Task: estimate the DFT-HSE06 result for La3SbBi2 (P-3m1).
Answer: energy of formation -1.38 eV/atom

Task: estimate the DFT-r2SCAN result for Bi4O7 (P-1).
Answer: energy of formation -1.20 eV/atom

Q: What does DFT-HSE06 give for Cr4C5 (I4/m, no. 87)?
A: The energy of formation is 0.99 eV/atom.

Q: What does DFT-HSE06 give for MgBeSn2P2As2 (P1, no. 1)?
A: The energy of formation is -0.31 eV/atom.

Q: What does DFT-PBEsol give for Cs3RbPd2H8 (P-4, no. 81)?
A: The energy of formation is -0.32 eV/atom.

Task: estimate the DFT-PBEsol result for MgV2Se4 (C2/m).
Answer: energy of formation -0.87 eV/atom

Q: What does DFT-r2SCAN give for TiSiSb (P4/nmm, no. 129)?
A: The energy of formation is -0.48 eV/atom.

Task: estimate the MACE-MPA-0 (machine-learned potential) result for ZnSiN2 (R3m, no. 160).
Answer: energy of formation -0.54 eV/atom

Task: estimate the PET-OMat-S (machine-learned potential) result for HfPtNiSi2 (I-4m2, no. 119).
Answer: energy of formation -0.77 eV/atom

Q: What does DFT-r2SCAN give for Hf3MnO (Pm-3m)?
A: The energy of formation is -1.04 eV/atom.

Q: What does DFT-PBEsol give for Ga3Al3P2Sb4 (P3m1, no. 156)?
A: The energy of formation is -0.14 eV/atom.

Task: estimate the rev-vdW-DF2 result for VRuPtAu (Pmmm, no. 47).
Answer: energy of formation -0.09 eV/atom

Q: What does BEEF-vdW give for Ru6GeSi2 (P-6, no. 174)?
A: The energy of formation is -0.21 eV/atom.

Task: estimate the MACE-MPA-0 (machine-learned potential) result for Mo4GaGe (P4/mmm, no. 123).
Answer: energy of formation -0.07 eV/atom

Task: estimate the DFT-HSE06 result for W2CuPd3 (Pmm2).
Answer: energy of formation 0.05 eV/atom

Q: What does DFT (LDA) give for MgGaScSe2Te2 (C2, no. 5)?
A: The energy of formation is -0.81 eV/atom.